First-principles data

HSE06 (relaxed in HSE06) predicts that H interstitial in amorphous In-Si-O (In:Si = 14:1) (152-atom cell, configuration 5, Fermi energy at the conduction band edge, ½H2 reference) (remark: a learned potential made the glass; not checked against measurements) has a formation energy at the most stable site (charge +1) of -1.63 eV and a formation energy at the most stable site (charge -1, counting only the hydride at -1) of 1.24 eV.
HSE06 (relaxed in HSE06) gives H interstitial in amorphous Sn-Zn-O (Sn:Zn = 1:1) (155-atom cell, configuration 4, Fermi energy at the conduction band edge, ½H2 reference) (remark: a learned potential made the glass; not checked against measurements) a formation energy at the most stable site (charge +1) of -1.28 eV, a formation energy at the most stable site (charge -1, counting only the hydride at -1) of 0.81 eV and a formation energy at the most stable site (charge -1, as a hydroxyl beside two trapped electrons) of -0.37 eV.
HISS gives interstitial H in a non-crystalline In-Ga-Zn mixed oxide (In:Ga:Zn = 1:1:4 by moles of metal) (156-atom cell, configuration 1, Fermi energy at the conduction band edge, ½H2 reference) (remark: a learned potential made the glass; not checked against measurements) a formation energy at the most stable site (charge -1, counting only the hydride at -1) of 0.39 eV and a formation energy at the most stable site (charge -1, as a hydroxyl beside two trapped electrons) of -0.14 eV.
DFT (r2SCAN) predicts that interstitial H in amorphous In-Al-Zn oxide (In:Al:Zn = 3:1:2) (154-atom sample no. 6, Fermi level at the conduction band minimum, against ½H2) (remark: a learned potential made the glass; not checked against measurements; the trap may ionise in a larger cell; includes a lasting rearrangement of the glass) has a formation energy at the most stable site (charge -1, as a hydroxyl beside two trapped electrons) of 0.28 eV.
hybrid DFT (HSE06) predicts that interstitial H in a non-crystalline In-Ga-Sn mixed oxide (In:Ga:Sn = 4:1:1 by moles of metal) (155-atom cell, configuration 4, Fermi energy at the conduction band edge, ½H2 reference) (remark: a learned potential made the glass; not checked against measurements; includes a lasting rearrangement of the glass) has a formation energy at the most stable site (charge -1, as a hydroxyl beside two trapped electrons) of 0.52 eV.
DFT (r2SCAN) gives interstitial H in amorphous SnO2 (mean over samples, Fermi level at the conduction band minimum, against ½H2) (remark: a learned potential made the glass; not checked against measurements) a formation energy at the most stable site (charge +1) of -1.98 eV and a formation energy at the most stable site (charge -1, counting only the hydride at -1) of 0.83 eV.